{"compound": "Pt1 Sn1 Te1", "space_group": "Pca21", "method": "r2SCAN", "atomic volume [Å3/atom]": 23.4}